rhombohedral TaWCSi in R3m (keeping the TaNbCSi lattice) was studied in TPSS, where its average DOS within approximately ±0.2 eV of the Fermi level equals 0.723 states/eV per atom and its average Fermi velocity equals 4.108 10⁵ m/s.
orthorhombic intermetallic Nb3W2Mo2 in Fmm2 (+1.5% (001) biaxial strain) was studied in PET-OMat-S (machine-learned potential), where its cell volume per atom equals 17.1 Å³/atom.
rock salt lanthanum monoarsenide (uniaxial strain ε = +0.5% along [111]) was studied in revPBE+D3(BJ), where its wavenumber of the lowest-lying optical phonon at the Brillouin zone centre (negative if imaginary) equals 142.1 cm⁻¹.
Within GGA-PBEsol, tetragonal strontium silver silicide SrAg2Si2 in I4/mmm (+3% (001) biaxial strain) (remark: without LO-TO splitting) is found to have a maximum zone-center phonon frequency (no LO-TO splitting) of 392 cm⁻¹.
monoclinic Zn2SiGeSb4 in Pc was studied in r²SCAN, where its average distance from the Sb site to its 4 nearest neighbors equals 2.631 Å.
When BP (F-43m) is measured, the formation enthalpy is -27.6 kcal/mol (cubic, 298 K). Within PBE+D3, cubic boron monophosphide is found to have a ΔH_f of -0.46 eV/atom.
GeScInSe4 in I-4m2 (+1% biaxial strain in the (001) plane) was studied in PET-MAD-S 1.6 (machine-learned potential), where its strain energy per atom equals 2.102 meV/atom and its average in-plane stress (tensile positive) equals 1.357 GPa.
monoclinic yttrium scandium nitride Y3Sc4N7 in Cm was studied in r²SCAN, where its smallest first-neighbour distance of yttrium equals 2.297 Å and its distance from Y to its farthest first-shell neighbor equals 2.452 Å.
Fe2CoPd in P-6m2 was studied in EAM (force field), where its bulk modulus B_0 equals 155 GPa.
Within vdW-DF-C09, S in Pm-3m (+1% uniaxial strain along [111]) (remark: doubtful: the k-mesh, or the interpolation on it, may be too coarse) is found to have a strain energy per atom of -0.329 meV/atom and a longitudinal stress in uniaxial tension (+) or compression (−) of -0.101 GPa.
Within MACE-MPA-0 (machine-learned potential), La2YAlO6 in P4/mmm is found to have a ΔH_f of -3.22 eV/atom.
Within GGA-PBEsol, tetragonal chromium titanium nitride CrTiN2 in P4/mmm (uniaxial strain ε = +3.6% along [001]) is found to have a cell volume per atom of 9.2 Å³/atom.
Within optB88-vdW, monoclinic intermetallic AgIn in C2/m (remark: doubtful: it includes the strain energy of another functional's geometry) is found to have a relative energy vs. R-3m ordering of -4.057 meV/atom.
L10 AuCu in P4/mmm (-0.5% biaxial strain in the (001) plane) was studied in EAM (force field) (remark: without LO-TO splitting), where its maximum zone-center phonon frequency (no LO-TO splitting) equals 214 cm⁻¹.
Within PET-MAD-S 1.6 (machine-learned potential), TaVN2 in P-6m2 (at 3 GPa) is found to have a cell volume per atom of 9.7 Å³/atom.
monoclinic platinum iridium silicide Pt3IrSi4 in Pm (-3% (001) biaxial strain) was studied in MACE-MPA-0 (machine-learned potential), where its cell volume per atom equals 14.6 Å³/atom.